Formula; Space group; Case; Functional; Remark; Defect formation energy [eV]
Ta3HfSi2; Fmm2; V_Ta^0 center (next to 3 Hf, 4 Si and 8 Ta), 36-atom supercell, referenced to the pure elements; r2SCAN; -; 2.7
TiSi3TaC5; P3m1; Li_i^0 center, 40-atom supercell, referenced to the pure elements; WC; doubtful: it includes the strain energy of another functional's geometry; 0.7
AlNaPO4F; C2/c; V_F^0 center, 48-atom supercell, referenced to the pure elements; HSE06; -; 6.9
Hf2Mn3Ga; R-3m; neutral Hf-on-Mn antisite, 24-atom cell, from the pure elements; r2SCAN; -; 0.8
In8Te4Se3S; Pm; V_In^0 center (site 6 of 8), 32-atom supercell, referenced to the pure elements; r2SCAN+D3(BJ); -; 3.2
ZnY4Se3; I4/mmm; V_Zn^0 center, 32-atom supercell, referenced to the pure elements; vdW-DF; doubtful: it includes the strain energy of another functional's geometry; 1.6
Ga3AgSr2Ge4; P-4m2; Ag_Ga^0 center (5-fold site), 30-atom supercell, referenced to the pure elements; LDA; doubtful: it includes the strain energy of another functional's geometry; 0.0
TaZr2Se6; -; V_Ta^0 center in a sheet, 36-atom supercell, referenced to the pure elements; SevenNet-0 (machine-learned potential); -; 3.0
Al2Ga6P5As3; Pm; V_Ga^0 center (site 3 of 6), 32-atom supercell, referenced to the pure elements; PBEsol; -; 3.3
In4P3Sb; R3m; V_P^0 center (site 3 of 3), 32-atom supercell, referenced to the pure elements; r2SCAN+D3(BJ); -; 2.1
GaIn3P2As2; Fmm2; Ga_i^0 center, 32-atom supercell, referenced to the pure elements; r2SCAN; -; 3.0
Ga7P6Sb; R3m; neutral Ga vacancy (site 6 of 7), 42-atom cell, from the pure elements; r2SCAN; -; 4.2
Mo3S3Br; R-3; neutral S vacancy, 28-atom cell, from the pure elements; HSE06; doubtful: it includes the strain energy of another functional's geometry; 2.8
Ti2IrCo2PtAl2; P-4m2; neutral Co-on-Al antisite, 32-atom cell, from the pure elements; r2SCAN; doubtful; 2.1
ZnCuPd3; Cmcm; V_Pd^0 center (site 2 of 3), 30-atom supercell, referenced to the pure elements; optPBE-vdW; doubtful: it includes the strain energy of another functional's geometry; 0.9
Ca2AsI; R-3m; I_i^0 center, 28-atom supercell, referenced to the pure elements; PBEsol; -; 1.5
KSO4; P-1; V_O^0 center (site 1 of 4), 24-atom supercell, referenced to the pure elements; HSE06; doubtful: it includes the strain energy of another functional's geometry; -0.7
Ni3PtRu3Ge4; P3m1; Ru_Ge^0 center (8-fold site), 33-atom supercell, referenced to the pure elements; AM05; doubtful: it includes the strain energy of another functional's geometry; 2.0
Sn2PdZr6; P31m; Sn_i^0 center, 27-atom supercell, referenced to the pure elements; HSE06; doubtful: it includes the strain energy of another functional's geometry; 1.1
HfZrCr4; F-43m; neutral Hf vacancy, 24-atom cell, from the pure elements; PBEsol; -; 5.4
In2Cd2O5; R3m; Cd_i^0 center, 36-atom supercell, referenced to the pure elements; r2SCAN; doubtful; 2.3
YCu3P2; P-1; neutral Cu interstitial, 24-atom cell, from the pure elements; r2SCAN; doubtful: this method may have relaxed the cell to another structure than the given one; 1.8
Zn4Mg8Sr; C2/m; Mg_i^0 center, 26-atom supercell, referenced to the pure elements; mBEEF; doubtful: it includes the strain energy of another functional's geometry; 1.5
2H-VSe2; P63/mmc; neutral Se interstitial, 24-atom cell, V-rich; r2SCAN; doubtful: it includes the strain energy of another functional's geometry; 4.6
Zn5MgS2Se4; Cm; V_Zn^0 center (site 3 of 5), 24-atom supercell, referenced to the pure elements; OFR2; doubtful: it includes the strain energy of another functional's geometry; 4.0
Y3Si4; Cmcm; neutral Ne interstitial, 28-atom cell, Si-rich; MS1; doubtful: it includes the strain energy of another functional's geometry; 3.6
Al2In3NP4; Cm; V_Al^0 center (next to 1 N), 30-atom supercell, referenced to the pure elements; PBEsol; -; 3.3
Al3InAg12; P4/mmm; Al_i^0 center, 32-atom supercell, referenced to the pure elements; PBEsol; -; 2.5
Hf3ZrC2Sn2; P3m1; V_C^0 center (next to 3 Hf and 3 Zr), 32-atom supercell, referenced to the pure elements; PBEsol; -; 3.2
Zn2Hg3BeTe6; Cm; V_Zn^0 center (site 2 of 2), 36-atom supercell, referenced to the pure elements; HSE06; doubtful: it includes the strain energy of another functional's geometry; 2.7
Ru5Si3; P6_3/mcm; V_Ru^0 center (14-fold site), supercell size: 32 atoms, chemical potential limit: Ru-rich; HSE06; doubtful: it includes the strain energy of another functional's geometry; 0.3
Re8USc3; P3m1; V_Re^0 center (site 3 of 4), 36-atom supercell, referenced to the pure elements; r2SCAN; doubtful: it includes the strain energy of another functional's geometry; 3.1